DFT results

[N12] LiNbO3-type zinc metagermanate (R3c, no. 161), +3.6% [11̄00]/[112̄0] shear strain: orientationally averaged electronic relative permittivity ε_r,∞ = 4.437, mean long-wavelength refractive index = 2.107
[DFT (r2SCAN)] Y3Ga2InN6 (C2/m) (remark: doubtful): orientationally averaged electronic relative permittivity ε_r,∞ = 9.356, mean long-wavelength refractive index = 3.059
[DFT (r2SCAN)] ordered Rb₀.₂Cs₀.₄K₀.₄F (C2/m, no. 12): orientationally averaged electronic relative permittivity ε_r,∞ = 2.126, mean long-wavelength refractive index = 1.458
[DFT (LDA)] Rb₂TeF₄Br₂ (I4/mmm, no. 139): orientationally averaged electronic relative permittivity ε_r,∞ = 3.036, mean long-wavelength refractive index = 1.742, birefringence (n_e − n_o) = 0.540
[DFT-PBEsol] CdZn3SSe3 (Cm) (remark: doubtful): orientationally averaged electronic relative permittivity ε_r,∞ = 7.251, mean long-wavelength refractive index = 2.693
[DFT (r2SCAN)] ordered Ba₀.₅Sr₂.₅SiO₅ (Fmm2, no. 42): orientationally averaged electronic relative permittivity ε_r,∞ = 3.303, mean long-wavelength refractive index = 1.817
[PBEsol+U] Zn3Se2Te (Imm2) (remark: doubtful): orientationally averaged electronic relative permittivity ε_r,∞ = 7.675, mean long-wavelength refractive index = 2.770
[DFT-PBEsol] NaLiCdO₂ (P3m1, no. 156), under biaxial strain of -1.5% in the (112̄0) plane (remark: doubtful): orientationally averaged electronic relative permittivity ε_r,∞ = 4.474, mean long-wavelength refractive index = 2.115
[DFT (r2SCAN)] CsRb2Mg3H9 (R3m): orientationally averaged electronic relative permittivity ε_r,∞ = 3.197, mean long-wavelength refractive index = 1.788, birefringence (n_e − n_o) = 0.015
[HLE16] molybdic oxide (MoO₃) (P6₃, no. 173), under biaxial strain of -1.2% in the (101̄0) plane: orientationally averaged electronic relative permittivity ε_r,∞ = 5.962, mean long-wavelength refractive index = 2.442 [experiment: unstrained MoO3 (Pnma): electronic permittivity = 5.7, refractive index = 2.3]
[DFT-PBEsol] BeMg₄S₃Te₂ (R3m, no. 160) (remark: doubtful): orientationally averaged electronic relative permittivity ε_r,∞ = 5.282, mean long-wavelength refractive index = 2.298
[DFT-PBEsol] ordered Mg₀.₂₅Zn₀.₂₅Cd₀.₅Te (Cm, no. 8), under biaxial strain of -1.5% in the (010) plane (remark: doubtful): orientationally averaged electronic relative permittivity ε_r,∞ = 7.962, mean long-wavelength refractive index = 2.822